{"compound": "gas-phase electron-impact dissociative ionization TiI4 + e⁻ → I⁺ + TiI3 + 2e⁻", "method": "r²SCAN-D4//ωB97X-D3(BJ)", "remark": "not checked against measurements; includes a large, rough spin-orbit shift", "thermochemical threshold Eth(0 K) [eV]": 13.08}
{"compound": "the gas-phase dissociative ionization e⁻ + NbF4(NCO) → NbF4⁺ + NCO + 2 e⁻", "method": "B2GP-PLYP-D3(BJ)//ωB97X-D3(BJ)", "remark": "not checked against measurements", "thermochemical threshold Eth(0 K) [eV]": 12.17}
{"compound": "gas-phase dissociative ionization e⁻ + PdH(acac) → PdH⁺ + acac + 2 e⁻", "system": "acac: acetylacetonato", "method": "PBE0-D3(BJ)//ωB97X-D3(BJ)", "remark": "not checked against measurements", "thermochemical threshold Eth(0 K) [eV]": 11.21}
{"compound": "H⁻ + BH(NCO)⁺ ion-pair channel of gas-phase BH2(NCO) under electron impact", "method": "PBE0-D3(BJ)//ωB97X-D3(BJ)", "remark": "not checked against measurements", "thermochemical threshold Eth(0 K) [eV]": 10.70}